Calculated properties

Q: What does r2SCAN0 give for N substituting for O (site 1 of 3) in GeGa2O4 (Ama2) (1 in 24) (remark: doubtful)?
A: The computed max. energy gap near E$_{F}$ is 3.397 eV.

Task: estimate the GGA-PBEsol result for the (110) V$_{3}$Cr$_{2}$Ru surface (P4/mmm) (8.2 Å film).
Answer: surface energy 3.29 J m⁻²

Task: estimate the r2SCAN+SOC result for the (110) Ta$_{3}$MoSi$_{2}$ surface (Fmm2) (4.3 Å film) (remark: doubtful).
Answer: electron work function 4.02 eV

Task: estimate the r²SCAN result for Rh substituting for Si (6-fold site) in Pt2Si3 (P63/mmc) (16.7% Rh).
Answer: length of lattice vector a 3.928 Å, c-axis length 12.00 Å, average distance from the dopant site to its 6 nearest neighbors 2.691 Å and ΔV/V (per-atom volumes) 0.856 %

Q: What does rMS-RPBEl give for Rh$_{3}$NiAl$_{4}$ (P4/mmm)?
A: The electronic DOS in a window of about ±0.4 eV centered on the Fermi energy is 0.351 states/eV per atom.

Q: What does v2-sregTM give for a substitutional Rb impurity at the Sr site in orthorhombic SrCuO$_{2}$ (25% Rb)?
A: The electronic DOS in a window of about ±0.4 eV centered on the Fermi energy is 0.187 states/eV per atom.

Q: What does AM05 give for MgZrZn$_{2}$ (Fm$\bar{3}$m)?
A: The computed electronic band gap is 0.00 eV.

Task: estimate the r2SCAN+D3(BJ) result for Cl substituting for Se (site 1 of 7) in ZrSn3SSe7 (P1) (1 in 14).
Answer: substitution energy E$_{sub}$ -1.36 eV

Q: What does HSE give for the (311) Ra$_{2}$Si surface (Fm$\bar{3}$m) (9.7 Å film)?
A: The electronic DOS in a window of about ±0.2 eV centered on the Fermi energy is 0.676 states/eV per atom.

Q: What does r²SCAN give for Zr$_{3}$N$_{2}$ (R$\bar{3}$c)?
A: The length of lattice vector a is 5.649 Å and the c-axis length is 15.71 Å.

Task: estimate the r²SCAN result for the (010) Ca$_{2}$NiCuSn$_{4}$ surface (Amm2) (6.5 Å film).
Answer: avg. NN distance r$_{NN}$ 2.685 Å, height difference between the highest and lowest nuclei in the film 5.329 Å and shortest interatomic distance 2.441 Å

Task: estimate the HSE result for the (100) LaCuCoP$_{2}$ surface (I$\bar{4}$m2) (3.9 Å film).
Answer: electronic DOS in a window of about ±0.2 eV centered on the Fermi energy 0.234 states/eV per atom

Task: estimate the AM05 result for Ru substituting for Cd in CdAs2 (I4122) (1 in 8).
Answer: total spin moment per cell 1.927 μ_B and maximum local spin moment 1.177 μ_B

Q: What does rVV10 give for ZnHg$_{2}$S$_{3}$ (P1)?
A: The VRH shear modulus G is 15.44 GPa, the aggregate Young's modulus Y (VRH) is 39.83 GPa, the highest Gamma-point phonon wavenumber of the calculated cell is 344.9 cm-1, the ν$_{VRH}$ is 0.290 and the direction-averaged hole mass m$_{h}$ (harmonic mean) is 1.243 m_0.

Q: What does r²SCAN give for a substitutional Fe impurity at the Ni site in La$_{2}$Ni$_{2}$Ga (P4/mbm) (1 in 12)?
A: The substitution energy E$_{sub}$ is 1.81 eV.

Task: estimate the HSE result for the (010) surface of KNaTl2O2 (Cm) (7.1 Å film).
Answer: electron affinity (EA) 1.98 eV

Task: estimate the rMS-RPBEl result for Mg5Sb (Cmmm).
Answer: electronic DOS in a window of about ±0.4 eV centered on the Fermi energy 0.394 states/eV per atom

Task: estimate the GGA-PBEsol result for Pd substituting for V in tetragonal LaVO4 (I41/amd) (1 in 6).
Answer: substitution energy E$_{sub}$ 10.71 eV

Task: estimate the rVV10 result for a two-dimensional crystal of SnGeS$_{2}$Se$_{2}$ (P2$_{1}$/m) (2 layers) (remark: doubtful: the gap is so narrow that the bands may be inverted).
Answer: electron band mass 0.32 m_0

Task: estimate the HSE06+D3(BJ) result for a substitutional As impurity at the S site (site 1 of 5) in Hf$_{3}$Ta$_{2}$S$_{5}$Se$_{5}$ (P3m1) (1 in 15).
Answer: electronic DOS in a window of about ±0.4 eV centered on the Fermi energy 0.239 states/eV per atom

Q: What does HSE give for RuCo$_{4}$Ni (Amm2)?
A: The electronic DOS in a window of about ±0.2 eV centered on the Fermi energy is 0.331 states/eV per atom, the electron spin polarization in an energy window around E$_{F}$ is -15.96 % and the maximum local spin moment is 2.159 μ_B.

Q: What does TASK give for a neutral missing Si atom in LaPd$_{2}$Al$_{4}$Si (P4/nmm) (32-atom cell)?
A: The electronic DOS in a window of about ±0.4 eV centered on the Fermi energy is 0.324 states/eV per atom.

Task: estimate the HISS result for a neutral Hf vacancy in HfTiO4 (Pnc2) (24-atom cell) (remark: doubtful).
Answer: computed max. energy gap near E$_{F}$ 2.109 eV
In experiments on HfTiO4 (orthorhombic, Pbcn), the optical gap is 3.42 eV (film, annealed, indirect allowed transition, XPS Hf:Ti 0.38:0.62, optical absorption).

Q: What does DD-PBE0 give for a neutral missing Al atom (5-fold site) in Al$_{2}$O$_{3}$ (alumina) (P6$_{3}$/mmc) (40-atom cell)?
A: The computed max. energy gap near E$_{F}$ is 4.155 eV, the computed occupied-unoccupied gap is 0.000 eV, the total spin moment per cell is 3 μ_B and the maximum local spin moment is 0.581 μ_B.
Experimentally, undoped Al2O3 (sapphire, R-3c) has a band gap of 8.86 eV (perpendicular orientation).